[ωB97X-D3(BJ)] gas-phase abstraction WH2Cp2 + CH3 → WHCp2 + CH4: Hirshfeld partial charge on the W atom of the first product = 0.20 e, new C–H bond length in the second product = 1.10 angstrom, C-H Mayer BO (bond formed, product 2) = 1.00, net charge on C in the second product from Hirshfeld population analysis = -0.17 e
[ωB97X-D3(BJ)] formation of WOCl3 and CH3Cl from WOCl4 and CH3 via gas-phase abstraction: Hirshfeld partial charge on the W atom of the first product = 0.63 e, new C–Cl bond length in the second product = 1.77 angstrom, C-Cl Mayer BO (bond formed, product 2) = 0.97, net charge on C in the second product from Hirshfeld population analysis = -0.08 e